DFT results

When a 2D sheet of hafnium triselenide (space group P2$_1$/m, monoclinic) (2-layer) is calculated with DFT-LDA, the ionization potential is 5.42 eV. When the (100) surface of Zn2SnSiAs4 (space group I-42m) (5.7 Å film) is calculated with DFT (PBEsol), the ionization potential is 5.21 eV. When the (100) facet of SnSe$_3$ (space group P2$_1$/m, monoclinic) (slab thickness = 5.6 Å) is calculated with hybrid DFT (HSE06), the ionization potential is 5.07 eV. We ran HISS on the (110) facet of BaKSb (space group F$\bar{4}$3m, cubic) (slab thickness = 11.5 Å) and found that its ionization potential is 3.41 eV.